Computed values

| Crystal | Space group | Case | Functional | Remark | Highest zone-center phonon frequency [cm⁻¹] |
|---|---|---|---|---|---|
| TiNbAl | P63/mmc | - | DFT-HSE06 | without LO-TO splitting | 367 |
| CsSrBiBr6 (cesium strontium bismuth bromide) | P312 | -0.8% biaxial strain in the (11-20) plane | DFT-r2SCAN | without LO-TO splitting | 159 |
| Rb4I3BrF4 | Amm2 | +0.5% uniaxial strain along [001] | DFT-PBEsol | without LO-TO splitting | 271 |
| Ge3Si5 | R3m | - | MACE-MPA-0 (machine-learned potential) | without LO-TO splitting | 402 |
| ScBi3Se4Te2 | Cm | - | r2SCAN+D3(BJ) | without LO-TO splitting | 232 |
| TlAt (thallium(I) astatide) | Fm-3m | - | PET-MAD-S 1.6 (machine-learned potential) | without LO-TO splitting | 38 |
| Nb5Pd | Cmmm | - | DFT-r2SCAN | without LO-TO splitting | 237 |
| TaAu intermetallic | P4/nmm | - | PET-OMAD-S (machine-learned potential) | without LO-TO splitting | 176 |
| KAgZn3O4 (potassium silver zinc oxide) | Cm | - | DFT-r2SCAN | without LO-TO splitting | 603 |
| CaMg3H4As4 | P2 | - | vdW-DF-cx | without LO-TO splitting | 1932 |
| VBrCl | P3m1 | - | r2SCAN+D3(BJ) | not the ground state; without LO-TO splitting | 270 |
| Cs2SrF4 | I4/mmm | +1% biaxial strain in the (001) plane, other dimensions held | HISS+SOC | without LO-TO splitting | 340 |